First-principles data

When zinc blende AlP in F-43m is calculated with HSE06, the calculated largest spacing between adjacent energy levels near the Fermi level is 2.355 eV and the calculated energy gap between occupied and unoccupied states is 2.355 eV. When it is measured, the band gap is 2.45 eV (zincblende, 298 K, indirect).

We ran r²SCAN on Nb3WC4 in R-3m and found that its volume is 11.0 Å^3/atom.

When MoSiGe in I4mm is calculated with r²SCAN, the N(E) within ~0.4 eV of EF is 0.132 states/eV per atom.

When a CuNaF3(100) slab in Pnma (8.3 Å film) is calculated with HSE06, the calculated band gap is 4.22 eV.

When Nb3PtS8 in P-3m1 is calculated with rVV10, the N(E) within ~0.4 eV of EF is 0.628 states/eV per atom, the Voigt–Reuss–Hill shear modulus is 20.61 GPa, the Young's modulus (Voigt–Reuss–Hill average) is 52.97 GPa, the elastic stiffness constant C11 is 99.06 GPa, the elastic stiffness constant C12 is 32.39 GPa and the elastic stiffness constant C13 is 22.10 GPa.

We ran LDA on neutral Va_Pu in Rh3Pu in Pm-3m (32-atom cell, Pu-rich) (remark: doubtful: the cells may be in different spin or electronic states, so their differences needn't come from the stated change) and found that its defect formation energy is -2.41 eV.

When ordered RbAsS0.5Se1.5 in P1 is calculated with r²SCAN50, the calculated largest spacing between adjacent energy levels near the Fermi level is 4.596 eV and the calculated energy gap between occupied and unoccupied states is 4.596 eV.

When PtRh4Ti5 in P4/mmm is calculated with OFR2 (remark: doubtful: it includes the strain energy of another functional's geometry), the heat of formation is -0.77 eV/atom.

When a neutral Tc interstitial in Rb2TcF6 in P-3m1 (27-atom cell) is calculated with PBEsol, the max. displacement of host atoms is 1.118 Å.

We ran r²SCAN+D3(BJ) on Hf_Ta in 1T-TaS2 (1 in 9) and found that its substitution energy is -1.56 eV.

When a Ti4SiBi2(101) slab in I4/mcm (11.1 Å film) is calculated with HSEsol, the vacuum work function is 3.83 eV.

When an ordered Sr0.8Ca0.2O(110) slab in I4/m (11.3 Å film) is calculated with HISS, the electron affinity is 0.79 eV.

We ran r²SCAN on neutral Va_At (site 1 of 4) in CdAt3 in C2 (32-atom cell) and found that its average outward relaxation of the first-neighbor shell around the defect is -0.387 Å and its max. displacement of host atoms is 0.911 Å.

When neutral Sc_Sb (site 1 of 3) in Sc4Sb3Se in Pmm2 (32-atom cell, from the pure elements) is calculated with r²SCAN+SOC (remark: doubtful: it includes the strain energy of another functional's geometry), the defect formation energy is 4.36 eV.

We ran LDA on the (101) surface of CuAl2Se4 in I-42m (19.1 Å film) and found that its N(E) within ~0.2 eV of EF is 0.674 states/eV per atom.

We ran PBEsol+DMFT on cubic perovskite FeBaO3 and found that its largest lasting magnetic moment of any d shell in the paramagnetic regime is 3.812 Bohr magnetons and its maximum short-time (τ = 0) d-shell moment is 3.967 Bohr magnetons.

We ran PBEsol on neutral Va_Pt (5-fold site) in ZnPt2CaSi in P4/nmm (30-atom cell, from the pure elements) and found that its defect formation energy is 2.25 eV.

We ran HSEsol on an ordered In2S1.5Se1.5(100) slab in C2 (14.7 Å film) and found that its calculated smallest valence-to-conduction band gap at the same k-point is 1.100 eV.

We ran r²SCAN on ordered Cs0.4Li0.6At in C2/m and found that its average electron effective mass is 0.26 m_e.

We ran MS1 on a 2D slab of In2Bi2Sb2Te9 in Cm (2 layers) (remark: doubtful) and found that its IP is 5.06 eV.

When an In3MgSr(100) slab in I-4m2 (7.0 Å film) is calculated with HISS (remark: doubtful: it includes the strain energy of another functional's geometry), the surface energy γ is 0.79 J/m2.

When a BiTeS(110) slab in C2/m (12.3 Å film) is calculated with optPBE-vdW, the vacuum work function is 4.64 eV.

When Ta_Zr in Bi2FeZr3Hf3 in P-62m (16.7% Ta) is calculated with HSE06, the N(E) within ~0.4 eV of EF is 0.499 states/eV per atom.

When the (100) surface of BeZnSn2As4 in I-4 (11.4 Å film) is calculated with HSE06, the calculated smallest valence-to-conduction band gap at the same k-point is 1.387 eV.

When a neutral O vacancy in SrCu7O12 in Im-3 (40-atom cell, from the pure elements) is calculated with PBEsol, the defect formation energy is 0.85 eV.

When neutral Te_Se in Al2TeSe4 in I4/m (28-atom cell) is calculated with r²SCAN, the average outward relaxation of the first-neighbor shell around the defect is 0.102 Å and the max. displacement of host atoms is 0.110 Å.

When InScCaO4 in Cmc2_1 is calculated with BEEF-vdW (remark: doubtful: it includes the strain energy of another functional's geometry), the energy of mixing ΔE_mix (reference states: CaSc2O4 and CaIn2O4, both in space group Cmcm) is 16.05 meV per atom.

We ran r²SCAN+rVV10 on neutral Va_Cr in CrAsSe in P2_13 (24-atom cell, from the pure elements) and found that its defect formation energy is 3.47 eV.

When a ReB2-type RuB2(10-10) slab (5.0 Å film) is calculated with MGGAC (remark: doubtful), the N(E) within ~0.2 eV of EF is 0.280 states/eV per atom.

When As substituting for Sc in wolframite-type ScTaO4 in P2/c (1 in 4) is calculated with HSE06, the substitution energy is 7.91 eV.

When I_At in ThFr2At6 in Fm-3m (1 in 24) is calculated with PET-MAD-S 1.6 (machine-learned potential), the substitution energy is -0.34 eV.

When Ag2Zn10Cu12Au3 in C2 (far pair) is calculated with BEEF-vdW (remark: doubtful), the N(E) within ~0.4 eV of EF is 0.301 states/eV per atom.